First-principles data

Sr2Se [P4/nmm, No. 129]; DFT-PBE; mean atomic volume 40.0 Å³ per atom
Zr2HCl6 [Amm2, No. 38]; DFT (r2SCAN); current spin polarisation (positive for majority spin) 0.0 %; ħω_p (minimum over directions) 0.12 eV; ħω_p,max (r2SCAN) 3.39 eV; resistivity–mean free path product 69.2 10⁻¹⁶ Ω m²; ρλ along the best axis 23.2 10⁻¹⁶ Ω m²; rms group velocity of electrons at the Fermi energy 5.46 10⁵ m/s
Zn2PoO3Cl2 [Pnma, No. 62]; r2SCAN, of the electrons alone, at long wavelengths; n_max − n_min 0.105; optical refractive index 1.998
MnCoAs2 [P-3m1]; DFT (r2SCAN); net magnetic moment μ 1.07 μB/atom
CdSiP2 chalcopyrite; r2SCAN, averaged at 300 K; avg. mh* 0.45 m_e [measured: hole mass 0.7 m_e (chalcopyrite)]
BaLiP [P4/nmm, No. 129], gap: G0W0, wavelength: 589, thickness: 100; G0W0@r2SCAN; computed target G0W0 bandgap for the scissors-shifted spectrum 0.99 eV
WRb2O4 [Fddd, No. 70]; hybrid DFT (HSE06); computed direct band gap 6.09 eV
CrBa2O4F2 [C2, No. 5]; r2SCAN+rVV10; formation energy -3.07 eV atom⁻¹
Al3Mg4Ge4 [C2/m, No. 12], wavelength: 300, thickness: 10; PBEsol, from the optical spectrum; Drude plasma frequency 4.88 eV
RuKAs [P4/nmm, No. 129]; anisotropic Eliashberg theory in PBEsol; superconducting transition temperature from anisotropic Eliashberg theory 0.0 K
Ga5NiMg [P4/mmm, No. 123]; DFT (r2SCAN); incompressibility 80 GPa
stannite GaZn2CuS4; DFT (r2SCAN); high-frequency dielectric constant ε∞ 6.30; minimum optical phonon frequency at q = 0 87 cm-1; top of the phonon spectrum at Γ with the LO–TO correction applied 379 cm-1; mean polar phonon frequency 247 cm-1
Te3O5F2 [P21]; hybrid DFT (HSE06); computed direct band gap 4.41 eV; computed fundamental gap including spin–orbit effects 4.25 eV
PbC4O4 [C2/m, No. 12]; r2SCAN+rVV10; mean atomic volume 12.9 Å³ per atom
TlMgTh [P-62m, No. 189]; DFT (r2SCAN); maximum local magnetic moment 0.29 μ_B; magnetisation μ0M 0.12 T; absolute spin polarisation at the Fermi level 12 %; magnetic energy difference ΔE = E_other − EFM (lowest-energy other order) 20 meV per magnetic atom
α-HgI2 [P42/nmc]; DFT (r2SCAN); r2SCAN-calculated ε_inf 5.69